Calculated properties

* clean silicon (001) 2×1 surface with SB steps of the rebonded type, reaction SiH2Cl2(g) → SiHCl2* + H* (dissociative adsorption) at the two atoms of the upper terrace's last dimer (bare Si and bare Si), A = 4.73 nm² per surface cell: RPBE//r²SCAN+rVV10 (remark: not checked against measurements; the steps were kept buckled, though a level form with spins is lower in some methods) adsorption energy of the reactant before it reacts (negative values mean binding) 0.24 eV, E_rxn (product vs. separated reactants) -1.60 eV
* polar orthorhombic ZrO2 (space group 29) with a cation-site Ce fraction of 25%, cell and ions relaxed to zero stress, single Zr24Ce8O64 SQS cell: r²SCAN+rVV10 (remark: the polar phase is strongly distorted) density 6.281 g cm⁻³, effective polar phonon frequency 246 cm-1
* aqueous conversion of [Bi(C3H4N2)(H2O)7]³⁺ (dodecahedral, singlet, ligand bound by 1 ring N, protonated at ring N) to [Bi(C3H4N2)(H2O)5]³⁺ (pentagonal pyramidal, singlet, ligand bound by 1 ring N, protonated at ring N), balanced by liquid water; ligand, in any protonation state: imidazole: PBE0-D3(BJ)/SMD//B3LYP-D4 with no outer waters (remark: not checked against measurements) standard ΔG at 25 °C 5.1 kJ/mol
* tetragonal (P42/nmc) Hf0.5Zr0.5O2 doped with 9.38 at.% Ce (cation basis), cell and ions relaxed to zero stress, single Zr15Hf14Ce3O64 SQS cell: r²SCAN+rVV10 V/N_cation 33.88 Å^3
* O vacancy in amorphous In–Ga–Zn–O with a cation ratio In:Ga:Zn of 5:1:3, E_F = E_CBM, μ = ½E(O2): DD-PBE0 (remark: a learned potential made the glass; not checked against measurements; some of its traps are shallow in r2SCAN, and may ionise in a larger cell) standard deviation of the defect formation energy across sites (q = 0) 0.37 eV
* H-transfer step from adsorbed HCOOH to the Rh(211) surface, HCOOH* → COOH* + H*: rev-vdW-DF2 transition-state C–H bond length for the bond being broken 1.37 angstrom, absolute value of the transition-state imaginary frequency, frozen slab 316 cm-1, q_ads(TS), net Bader charge -0.25 e, ZPE correction to the forward barrier -0.11 eV
* gas-phase DEA reaction HfF2Cl + e⁻ → HfFCl + F⁻: r²SCAN-D4//ωB97X-D3(BJ) (remark: not checked against measurements) minimum energy thermochemically required for the reaction at 0 K 3.74 eV
* the reaction AlH2Cl* → AlH2* + Cl* on Al/Co-terminated CoAl(110): RPBE//rev-vdW-DF2 E_a from the adsorbed reactant 1.06 eV, saddle-point energy with respect to the gaseous reactant -1.90 eV